PBEsol on r2SCAN geometries run on antimony in place of an tantalum atom in amorphous Ru50Ta50, mean over sites (remark: the same calculation in r2SCAN missed its lab check; a learned potential made the glass; only 1 site gave a value; sites were chosen for an easy hop of the host's atom) finished: relative activation energy for vacancy hopping vs Ta (barrier difference less binding) = -1.22 eV
r2SCAN meta-GGA run on copper in place of an tantalum atom in amorphous Ta50Si20N30, mean over sites (remark: not checked against measurements; a learned potential made the glass; some hops end in hardly any well; only 1 site gave a value; sites were chosen for an easy hop of the host's atom) finished: relative activation energy for vacancy hopping vs Ta (barrier difference less binding) = -0.89 eV
r2SCAN meta-GGA run on vanadium in place of an tantalum atom in amorphous Ni50Ta50, mean over sites (remark: this method missed its lab check; a learned potential made the glass; only 2 sites gave a value; sites were chosen for an easy hop of the host's atom) finished: relative activation energy for vacancy hopping vs Ta (barrier difference less binding) = 0.40 eV